When the reaction SiBr3Cl* → SiBr3* + Cl* on Si-terminated Mo3Si(110) is calculated with RPBE//rev-vdW-DF2 (remark: not checked against measurements), the reaction energy E<sub>rxn</sub>, non-interacting separate adsorbates is -1.13 eV.
We ran RPBE//rev-vdW-DF2 on the reaction Mo(acac)* → Mo(CH3C(O)CHC(CH2)O)* + H* on Mo(111) (acac: acetylacetonate) (remark: this method puts whole depositions too far uphill) and found that its reaction energy E<sub>rxn</sub>, non-interacting separate adsorbates is -0.37 eV.
When the reaction [C6H6N]* + HfCl4 → Cl* + [C6H6N]HfCl3* at a full inhibitor layer of aniline (bound by aniline + OH* → C6H6N* + H2O; 3.6 per nm²), less one molecule per cell, on (0001) surface of wurtzite CoO bearing 5.7 bridging OH groups per square nanometre, representing cobalt native oxide (in-plane cell area 1.40 nm²) is calculated with rev-vdW-DF2//r2SCAN+rVV10 (remark: not checked against measurements; this method nearly closes the oxide's gap), the energy change of reaction from isolated reactants to adsorbed products is -1.71 eV and the overall energy change of reaction from isolated reactants to isolated products is -0.09 eV.
We ran optB88-vdW//rev-vdW-DF2 on the reaction Ti(N(CH3)2)3(Cp)* → Ti(CH3NCH2)(N(CH3)2)2(Cp)* + H* on Al-terminated Al3Ti(110) (remark: this method puts whole depositions too far uphill) and found that its reaction energy E<sub>rxn</sub>, non-interacting separate adsorbates is 0.36 eV.
When the dissociation of adsorbed CHNH into adsorbed HCN and H on the Ni/Si-terminated NiSi(111) surface is calculated with r2SCAN+rVV10//rev-vdW-DF2 (remark: not checked against measurements), the reaction energy E<sub>rxn</sub>, non-interacting separate adsorbates is -0.28 eV.
When MoO(NH)Cl<sub>2</sub>* → MoOCl<sub>2</sub>* + NH* on the Mo/N-terminated β-Mo<sub>2</sub>N(001) surface is calculated with optB88-vdW//rev-vdW-DF2 (remark: this method puts whole depositions too far uphill), the reaction energy E<sub>rxn</sub>, non-interacting separate adsorbates is 0.39 eV.
We ran optB88-vdW//r2SCAN+rVV10 on the reaction [C2H3O2]* + Ru(tmm)(CO)3 → [C2H3O2]Ru(tmm)(CO)2* + CO (Ru(tmm)(CO)3 = tricarbonyl(trimethylenemethane)ruthenium) at a full inhibitor layer of acetic acid (bound by AcOH + OH* → C2H3O2* + H2O; 4.1 per nm²), less one molecule per cell, on non-crystalline TiO<sub>2</sub> with 4.1 surface OH groups per square nanometer (in-plane cell area 1.46 nm²) (remark: not checked against measurements; one patch of a glass that a learned potential made) and found that its energy change of reaction from isolated reactants to adsorbed products is 0.58 eV and its overall energy change of reaction from isolated reactants to isolated products is 0.85 eV.
When the reaction O-H* + SiMe(NMe2)3 → O-SiMe(NMe2)2* + HNMe2 (SiMe(NMe2)3 = tris(dimethylamino)(methyl)silane) on SiOCH, modeled as methylated amorphous SiO<sub>2</sub> with 2.8 Si-CH<sub>3</sub> and 1.4 OH per nm² (in-plane cell area 1.45 nm²) is calculated with r2SCAN+rVV10 (remark: not checked against measurements; one patch of a glass that a learned potential made; the slab may have a lower form), the energy change of reaction from isolated reactants to adsorbed products is -1.54 eV, the overall energy change of reaction from isolated reactants to isolated products is -1.15 eV and the desorption energy of the gaseous by-product is 0.38 eV.
When Al(N(CH<sub>3</sub>)<sub>2</sub>)2(MeC(NMe)2)* dissociation to Al(N(CH<sub>3</sub>)<sub>2</sub>)(MeC(NMe)2)* + N(CH<sub>3</sub>)<sub>2</sub>* on Al/Rh-terminated RhAl(110) (Me-amd: N,N'-dimethylacetamidinate) is calculated with r2SCAN+rVV10//rev-vdW-DF2 (remark: this method puts whole depositions too far uphill), the reaction energy E<sub>rxn</sub>, non-interacting separate adsorbates is -0.26 eV.
We ran optB88-vdW//rev-vdW-DF2 on the reaction CH<sub>2</sub>C(CH)CH<sub>2</sub>O* + O* → CH<sub>2</sub>C(C)CH<sub>2</sub>O* + OH* on the Ru(10-15) surface (remark: not checked against measurements) and found that its reaction energy E<sub>rxn</sub>, non-interacting separate adsorbates is -0.36 eV.
When the reaction Ir(CH2CHCH2)2* + H* → Ir(CH2CHCH2)* + CH3CHCH2* on Ir(111) is calculated with RPBE//rev-vdW-DF2 (remark: this method puts whole depositions too far uphill), the reaction energy E<sub>rxn</sub>, non-interacting separate adsorbates is -0.27 eV.
When the dissociation of adsorbed IrF<sub>4</sub> into adsorbed IrF<sub>3</sub> and F on the Al/Ir-terminated IrAl(110) surface is calculated with r2SCAN+rVV10//rev-vdW-DF2 (remark: this method puts whole depositions too far uphill), the reaction energy E<sub>rxn</sub>, non-interacting separate adsorbates is -0.14 eV.
When the reaction Al(iPr-amd)Cl2* → AlCl2* + iPr-amd* on Al/Ni-terminated NiAl(110) (iPr-amd: N,N'-diisopropylacetamidinate) is calculated with rev-vdW-DF2 (remark: this method puts whole depositions too far uphill), the reaction energy E<sub>rxn</sub>, non-interacting separate adsorbates is 0.17 eV.
We ran rev-vdW-DF2 on CHC* → CH* + C* on Si-terminated TaSi<sub>2</sub>(10-12) (remark: not checked against measurements; the surface itself rearranges) and found that its reaction energy E<sub>rxn</sub>, non-interacting separate adsorbates is 0.45 eV.
We ran RPBE//rev-vdW-DF2 on WO<sub>2</sub>Br* → WO<sub>2</sub>* + Br* on W(110) (remark: this method puts whole depositions too far uphill) and found that its reaction energy E<sub>rxn</sub>, non-interacting separate adsorbates is -0.60 eV.
When bond cleavage in Si<sub>3</sub>H<sub>8</sub>* to yield SiH<sub>3</sub>SiH<sub>2</sub>* and SiH<sub>3</sub>* on the Si-terminated TiSi(210) slab (bulk cell with b < c < a) is calculated with rev-vdW-DF2 (remark: not checked against measurements; an adsorbate has partly split), the reaction energy E<sub>rxn</sub>, non-interacting separate adsorbates is -0.59 eV.
When C<sub>2</sub>H<sub>2</sub>(ads) → CHC(ads) + H(ads) on Al-terminated Al<sub>3</sub>Ta(110) is calculated with optB88-vdW//rev-vdW-DF2 (remark: not checked against measurements), the reaction energy E<sub>rxn</sub>, non-interacting separate adsorbates is 0.59 eV.
When the reaction C2H4* → 2 CH2* on Pt(111) is calculated with optB88-vdW//rev-vdW-DF2 (remark: not checked against measurements), the reaction energy E<sub>rxn</sub>, non-interacting separate adsorbates is 0.67 eV.
When SiCl<sub>2</sub>N(C(CH<sub>3</sub>)(NCH(CH<sub>3</sub>)<sub>2</sub>))(CH(CH<sub>3</sub>)<sub>2</sub>)* → iPr-amd* + SiCl<sub>2</sub>* on the Ni-terminated δ-Ni<sub>2</sub>Si(100) surface (axes b < a < c) (iPr-amd: N,N'-diisopropylacetamidinate) is calculated with RPBE//rev-vdW-DF2 (remark: not checked against measurements), the reaction energy E<sub>rxn</sub>, non-interacting separate adsorbates is -0.20 eV.
We ran rev-vdW-DF2//r2SCAN+rVV10 on the reaction [C4H9N]H* + HfCp(NMe2)3 → [C4H9N]Hf(C5H5)(NMe2)2* + HNMe2 (HfCp(NMe2)3 = (cyclopentadienyl)tris(dimethylamido)hafnium) at a full inhibitor layer of butylamine (bound by BuNH2 + OH* → C4H10N* + H2O; 4.2 per nm²) on non-crystalline HfO<sub>2</sub> with 6.7 surface OH groups per square nanometer (in-plane cell area 1.19 nm²) (remark: not checked against measurements; one patch of a glass that a learned potential made) and found that its energy change of reaction from isolated reactants to adsorbed products is 1.73 eV and its overall energy change of reaction from isolated reactants to isolated products is 1.21 eV.
We ran r2SCAN+rVV10//rev-vdW-DF2 on CH<sub>3</sub>* → CH<sub>2</sub>* + H* on Ni(111) (remark: not checked against measurements) and found that its reaction energy E<sub>rxn</sub>, non-interacting separate adsorbates is 0.12 eV.
When surface decomposition of WO<sub>2</sub>Cl* to WO<sub>2</sub>* + Cl* on the Si termination of tetragonal-phase WSi<sub>2</sub>(112) is calculated with rev-vdW-DF2 (remark: this method puts whole depositions too far uphill; the surface itself rearranges), the reaction energy E<sub>rxn</sub>, non-interacting separate adsorbates is -0.09 eV.
We ran r2SCAN+rVV10//rev-vdW-DF2 on the reaction CHNH2* → NH2* + CH* on Si-terminated tetragonal MoSi2(112) (remark: not checked against measurements; the surface itself rearranges) and found that its reaction energy E<sub>rxn</sub>, non-interacting separate adsorbates is -1.57 eV.
When the reaction O-H* + Hf(NEtMe)4 → O-Hf(NEtMe)3* + HNEtMe (first ligand exchange) on hydroxylated α-Al2O3(0001), with 15.3 bridging OH per nm² (1.37 nm² cell) is calculated with r2SCAN+rVV10 (remark: not checked against measurements; other bonds change too), the reaction energy after desorption of the gaseous product, relative to the separated reactants is -1.78 eV.
We ran HSE06-D3(BJ)//r2SCAN+rVV10 on the reaction SiH2(g) + H* → SiH3* (insertion in a surface bond) at a surface Si atom on H-terminated Si(001)-(2×1) under +1.5% biaxial strain (in-plane supercell area 2.44 nm²) (remark: not checked against measurements; a structure isn't fully relaxed) and found that its reaction energy from separated reactants to product is -3.04 eV.
When the elementary step Cu(CH<sub>3</sub>C(O)CHC(CH<sub>2</sub>)O)* ⟶ Cu* + CH<sub>3</sub>C(O)CHC(CH<sub>2</sub>)O* on Al-terminated θ-phase CuAl<sub>2</sub>(001) is calculated with rev-vdW-DF2 (remark: this method puts whole depositions too far uphill; the surface itself rearranges), the reaction energy E<sub>rxn</sub>, non-interacting separate adsorbates is -0.78 eV.
We ran r2SCAN+rVV10//rev-vdW-DF2 on H<sub>2</sub>O_ads + O_ads → 2 OH_ads on the (0001) surface of cobalt (remark: not checked against measurements) and found that its reaction energy E<sub>rxn</sub>, non-interacting separate adsorbates is -0.84 eV.
We ran r2SCAN+rVV10//rev-vdW-DF2 on the reaction Ti(CH3CH(CH3)O)2(NH3)* → Ti(CH3CH(CH3)O)2* + NH3* on N/Ti-terminated TiN(100) (remark: this method puts whole depositions too far uphill) and found that its reaction energy E<sub>rxn</sub>, non-interacting separate adsorbates is -0.02 eV.
When the reaction Ru(dmbd)(CO)3 → Ru(dmbd)(CO)2* + CO* (Ru(dmbd)(CO)3 = tricarbonyl(2,3-dimethylbutadiene)ruthenium) at a full inhibitor layer of acetic acid (bound by AcOH → C2H3O2* + ½ H2; 6.7 per nm²) on clean Cu(111) surface (in-plane cell area 1.48 nm²) is calculated with r2SCAN+rVV10 (remark: not checked against measurements; a product has no bond to the surface, and might desorb; a surface atom is drawn up, over an unknown barrier), the energy change of reaction from isolated reactants to adsorbed products is 1.64 eV.
When the reaction CH3CHCHC* → CH3CCHC* + H* on Rh(111) is calculated with optB88-vdW//rev-vdW-DF2 (remark: not checked against measurements), the reaction energy E<sub>rxn</sub>, non-interacting separate adsorbates is 0.11 eV.
When the elementary step NHNH* → 2NH* on HfN(100) (Hf/N-terminated) is calculated with r2SCAN+rVV10//rev-vdW-DF2 (remark: not checked against measurements; the program warned about an electronic state), the reaction energy E<sub>rxn</sub>, non-interacting separate adsorbates is -0.78 eV.
When the reaction TiBr4* + Al* → TiBr3* + AlBr* on Al-terminated γ-TiAl(110) is calculated with optB88-vdW//rev-vdW-DF2 (remark: this method puts whole depositions too far uphill), the reaction energy E<sub>rxn</sub>, non-interacting separate adsorbates is -0.52 eV.